{"formula": "yttrium aluminum garnet (Y₃Al₅O₁₂)", "case": "Zn at an interstitial site (Znᵢ)", "xc": "r²SCAN with HSE06 band edges", "remark": "a lower state may be missing; a charge may not be stable; the host's gap may be too narrow", "(+/2+) double donor level above the valence band [eV]": 5.33, "(+/2+) double donor level below the conduction band [eV]": 0.92, "(0/+) donor level above the valence band [eV]": 5.34, "(0/+) donor level below the conduction band [eV]": 0.91}
{"formula": "rhombohedral Bi2Te3", "sg": "R-3m", "case": "interstitial C", "xc": "DD-RSH-CAM", "remark": "a lower state may be missing; spin-orbit coupling matters here, and is left out; a charge may not be stable; this method missed its lab check", "(2+/4+) transition level above the valence band [eV]": 0.05, "(2+/4+) transition level below the conduction band [eV]": 0.65, "(2−/2+) transition level above the valence band [eV]": 0.27, "(2−/2+) transition level below the conduction band [eV]": 0.42}
{"formula": "vacancy of N beside a vacancy of N in free-standing monolayer h-BN", "xc": "r²SCAN+rVV10 with spin–orbit coupling", "remark": "such values missed their lab check", "(+/2+) double donor level above the valence band [eV]": -1.61, "ε(+2/+1) vs. vacuum [eV]": -7.65, "(0/+) donor level above the valence band [eV]": 0.35, "ε(+1/0) vs. vacuum [eV]": -5.69, "(−/0) acceptor level above the valence band [eV]": 3.84, "ε(0/-1) vs. vacuum [eV]": -2.20}
{"formula": "monoclinic HfO2", "sg": "P21/c", "case": "Cd on Hf's site, net spin 1 μB at charge -1 and 0 μB at charge -2", "xc": "DFT-r2SCAN", "remark": "one charge is never the lowest (negative U); this method missed its lab check", "(2−/−) double acceptor level above the valence band [eV]": 0.49, "(2−/−) double acceptor level below the conduction band [eV]": 4.10}
{"formula": "α-Si3N4", "sg": "P31c", "case": "Ta on Si's site, on the 6c site with 4 N neighbours at a mean 1.74 Å", "xc": "DD-RSH-CAM", "remark": "spin-orbit coupling matters here, and is left out; less sure for a partly filled d or f shell; the carriers may be the host's own; a charge may not be stable; this method missed its lab check", "(4−/3−) transition level above the valence band [eV]": 6.58, "(4−/3−) transition level below the conduction band [eV]": 0.67}
{"formula": "4H-SiC", "sg": "P6₃mc, hexagonal", "case": "Pt substitutional on Si (Pt_Si), at the 2b Wyckoff position with 4 C nearest neighbours, average distance 1.89 Å", "xc": "r²SCAN with HSE06 band edges", "remark": "spin-orbit coupling matters here, and is left out; less sure for a partly filled d or f shell; the host's gap may be too narrow", "(+/2+) double donor level above the valence band [eV]": 0.81, "(+/2+) double donor level below the conduction band [eV]": 2.33, "(0/+) donor level above the valence band [eV]": 1.34, "(0/+) donor level below the conduction band [eV]": 1.80, "(−/0) acceptor level above the valence band [eV]": 1.85, "(−/0) acceptor level below the conduction band [eV]": 1.29}
{"formula": "MgAl₂O₄ spinel", "case": "Ga substitutional on Al (Ga_Al)", "xc": "G₀W₀@r²SCAN + r²SCAN relaxation energies", "remark": "a charge may not be stable; the host's gap may be too narrow; not converged with the cell's size; not checked against measurements", "(2−/0) transition level above the valence band [eV]": 8.08}
{"formula": "fluorite CaF₂", "case": "Na substitutional on Ca (Na_Ca)", "xc": "DD-RSH-CAM", "remark": "a lower state may be missing; the host's gap may be too wide; this method missed its lab check", "(0/+) donor level above the valence band [eV]": 3.28, "(0/+) donor level below the conduction band [eV]": 10.06, "(−/0) acceptor level above the valence band [eV]": 3.87, "(−/0) acceptor level below the conduction band [eV]": 9.47}
{"formula": "substitutional O on one S site with an adjacent S vacancy on the opposite side of free-standing monolayer 2H-MoS₂", "xc": "r²SCAN+rVV10 with spin–orbit coupling", "remark": "such values missed their lab check", "(0/+) donor level above the valence band [eV]": -0.17, "(0/+) donor level below the conduction band [eV]": 1.90, "ε(+1/0) vs. vacuum [eV]": -6.29, "(−/0) acceptor level above the valence band [eV]": 1.54, "(−/0) acceptor level below the conduction band [eV]": 0.19, "ε(0/-1) vs. vacuum [eV]": -4.58}
{"formula": "excess Zn atom dissolved in porous OSG (SiCOH) at two methyl groups per three Si", "case": "mean over the most stable site of each cell", "xc": "PBEsol on r²SCAN geometries", "remark": "not checked against measurements; the glass is a bond-switching model", "(0/2+) transition level above the valence band [eV]": 1.78}
{"formula": "S-site CN substitutional in a freestanding trigonal-prismatic (2H) WS₂ monolayer", "xc": "DFT-HSE06", "remark": "such values missed their lab check", "(0/+) donor level above the valence band [eV]": 0.76, "(0/+) donor level below the conduction band [eV]": 1.60, "ε(+1/0) vs. vacuum [eV]": -5.36, "(−/0) acceptor level above the valence band [eV]": 1.90, "(−/0) acceptor level below the conduction band [eV]": 0.46, "ε(0/-1) vs. vacuum [eV]": -4.21}
{"formula": "substitutional Rh on the Pt site in freestanding 1T-PtS₂ monolayer", "xc": "dielectric-dependent range-separated hybrid r²SCAN", "remark": "such values missed their lab check", "(0/+) donor level above the valence band [eV]": 0.21, "(0/+) donor level below the conduction band [eV]": 2.95, "ε(+1/0) vs. vacuum [eV]": -7.05, "(−/0) acceptor level above the valence band [eV]": 1.20, "(−/0) acceptor level below the conduction band [eV]": 1.96, "ε(0/-1) vs. vacuum [eV]": -6.06}
{"formula": "GaN", "case": "F substitutional on N (F_N)", "xc": "DD-RSH-CAM", "(0/2+) transition level above the valence band [eV]": 3.07, "(0/2+) transition level below the conduction band [eV]": 0.56}
{"formula": "anatase TiO₂", "sg": "I4₁/amd, tetragonal", "case": "H substitutional on O (H_O)", "xc": "r²SCAN with HSE06 band edges + a hydrogenic model with r²SCAN's band mass", "remark": "the host's gap is unsure; this method missed its lab check", "(0/+) donor level above the valence band [eV]": 3.63, "(0/+) donor level below the conduction band [eV]": 0.00, "observed": "TiO2 (phase not stated): defect level below the conduction band = 20 meV (for H, shallow donor)"}
{"formula": "freestanding 2H-phase WSe₂ monolayer with two neighboring Se vacancies in the same Se plane", "xc": "rev-vdW-DF2", "remark": "such values missed their lab check", "(−/0) acceptor level above the valence band [eV]": 1.32, "(−/0) acceptor level below the conduction band [eV]": 0.28, "ε(0/-1) vs. vacuum [eV]": -3.99, "(2−/−) double acceptor level above the valence band [eV]": 2.07, "(2−/−) double acceptor level below the conduction band [eV]": -0.47, "ε(-1/-2) vs. vacuum [eV]": -3.25}
{"formula": "W on Hf's site in free-standing monolayer 1T-HfS2", "xc": "dielectric-dependent range-separated hybrid r²SCAN", "remark": "such values missed their lab check", "(−/0) acceptor level above the valence band [eV]": 1.84, "(−/0) acceptor level below the conduction band [eV]": 1.22, "ε(0/-1) vs. vacuum [eV]": -5.66}
{"formula": "CuAu-I ordered InGaAs₂", "sg": "P4̄m2, tetragonal", "case": "Pt substitutional on Ga (Pt_Ga), M_tot = 1 μ_B at q = 0, M_tot = 0 μ_B at q = -1", "xc": "DFT-HSE06", "(−/0) acceptor level above the valence band [eV]": 0.50, "(−/0) acceptor level below the conduction band [eV]": 0.13}
{"formula": "Ge₄Se₃S", "sg": "P1̄, triclinic", "case": "As substitutional on Ge (As_Ge), ordered alloy, Wyckoff position 2i with 1 S and 2 Se neighbors at an average distance of 2.53 Å", "xc": "DD-RSH-CAM", "remark": "this method missed its lab check", "(−/+) transition level above the valence band [eV]": 0.91, "(−/+) transition level below the conduction band [eV]": 0.50}
{"formula": "wurtzite AlN", "sg": "P63mc", "case": "vacancy of N next to interstitial H, in its lowest form at each charge", "xc": "DFT-r2SCAN", "remark": "not checked against measurements", "(2−/−) double acceptor level above the valence band [eV]": 4.69, "rate of change with pressure of ET − EV for the (-1/-2) level [meV/GPa]": 11, "pressure coefficient of the energy separation from the (-1/-2) level up to the CBM [meV/GPa]": 31}
{"formula": "cubic SrTiO₃", "case": "As substitutional on O (As_O)", "xc": "DD-RSH-CAM", "remark": "an unsure finite-size correction; this method missed its lab check", "(3+/5+) transition level above the valence band [eV]": 2.74, "(3+/5+) transition level below the conduction band [eV]": 1.53}
{"formula": "double S vacancy on adjacent sites, one on each face of the sheet, in unsupported monolayer 1T-SnS₂", "xc": "DFT-HSE06", "remark": "such values missed their lab check", "(+/2+) double donor level above the valence band [eV]": 0.67, "(+/2+) double donor level below the conduction band [eV]": 1.85, "ε(+2/+1) vs. vacuum [eV]": -6.77, "(0/+) donor level above the valence band [eV]": 1.22, "(0/+) donor level below the conduction band [eV]": 1.30, "ε(+1/0) vs. vacuum [eV]": -6.22}
{"formula": "C-type Y₂O₃", "case": "vanadium substitutional on Y, 24d Wyckoff site with 6 oxygen neighbors, average site–O distance 2.28 Å", "xc": "G₀W₀@r²SCAN + r²SCAN relaxation energies", "remark": "less sure for a partly filled d or f shell; the host's gap may be too narrow; not converged with the cell's size; not checked against measurements", "(+/2+) double donor level above the valence band [eV]": 2.32}
{"formula": "In3AlAs4", "sg": "P-43m", "case": "Ni on In's site, an ordered alloy", "xc": "r²SCAN+rVV10 with HSE06 band edges", "remark": "spin-orbit coupling matters here, and is left out; less sure for a partly filled d or f shell; this method missed its lab check", "(−/0) acceptor level above the valence band [eV]": 0.46, "(−/0) acceptor level below the conduction band [eV]": 0.57}
{"formula": "beta-Ga2O3", "sg": "C2/m", "case": "F on O's site next to a vacancy of Ga, in its lowest form at each charge", "xc": "DFT-HSE06", "remark": "not checked against measurements", "(2−/−) double acceptor level above the valence band [eV]": 2.05, "rate of change with pressure of ET − EV for the (-1/-2) level [meV/GPa]": 17, "pressure coefficient of the energy separation from the (-1/-2) level up to the CBM [meV/GPa]": 29}
{"formula": "GeSi₃", "sg": "P4̄m2, tetragonal", "case": "Rh substitutional on Si (Rh_Si), ordered alloy, Wyckoff 1c, site NN: 4 Si, d_avg = 2.36 Å", "xc": "DFT-HSE06", "remark": "less sure for a partly filled d or f shell; this method missed its lab check", "(0/+) donor level above the valence band [eV]": 0.43, "(0/+) donor level below the conduction band [eV]": 0.49, "(−/0) acceptor level above the valence band [eV]": 0.67, "(−/0) acceptor level below the conduction band [eV]": 0.26}
{"formula": "Cu interstitial in a-SiBCN with 8% H", "case": "mean over the most stable site of each cell", "xc": "DFT-r2SCAN", "remark": "not checked against measurements; the glass is a bond-switching model; the guest binds to a flaw of the glass in some cells; an electronic state is unsure", "(+/2+) double donor level above the valence band [eV]": 0.35}
{"formula": "α-quartz SiO₂", "sg": "P3₂21, trigonal", "case": "Os substitutional on Si (Os_Si), energetically preferred configuration in each charge state", "xc": "DFT-r2SCAN", "remark": "the spin is unsure; not checked against measurements", "(−/0) acceptor level above the valence band [eV]": 3.76, "rate of change with pressure of ET − EV for the (0/-1) level [meV/GPa]": 46, "pressure coefficient of the energy separation from the (0/-1) level up to the CBM [meV/GPa]": 48}
{"formula": "monoclinic ZrO₂", "sg": "P2₁/c, monoclinic", "case": "W substitutional on Zr (W_Zr), M_tot = 1 μ_B at q = +1, M_tot = 2 μ_B at q = 0", "xc": "DFT-HSE06", "(0/+) donor level above the valence band [eV]": 3.54, "(0/+) donor level below the conduction band [eV]": 1.75}
{"formula": "Ti on Mo's site beside an adatom of H in free-standing monolayer 2H-MoSe2", "xc": "DFT-HSE06", "remark": "the same atoms are lower as another defect; such values missed their lab check", "(−/0) acceptor level above the valence band [eV]": 0.74, "(−/0) acceptor level below the conduction band [eV]": 1.24, "ε(0/-1) vs. vacuum [eV]": -4.98}
{"formula": "ZnInGaO₄", "sg": "R3m, rhombohedral", "case": "vanadium substitutional on In", "xc": "G₀W₀@r²SCAN + r²SCAN relaxation energies", "remark": "less sure for a partly filled d or f shell; the host's gap may be too narrow; not converged with the cell's size; not checked against measurements", "(+/2+) double donor level above the valence band [eV]": 1.57}
{"formula": "HfZrO4", "sg": "P21", "case": "Si on O's site, an ordered alloy, on the 2a site with 2 Zr + 1 Hf + 1 O neighbours at a mean 2.21 Å", "xc": "DD-RSH-CAM", "(2−/0) transition level above the valence band [eV]": 5.29, "(2−/0) transition level below the conduction band [eV]": 1.45}
{"formula": "corundum (Al₂O₃)", "case": "Ga substitutional on Al (Ga_Al), M_tot = 0 μ_B at q = 0, M_tot = 1 μ_B at q = -1", "xc": "HISS", "remark": "one charge is never the lowest (negative U); this method missed its lab check", "(−/0) acceptor level above the valence band [eV]": 8.66, "(−/0) acceptor level below the conduction band [eV]": 0.78}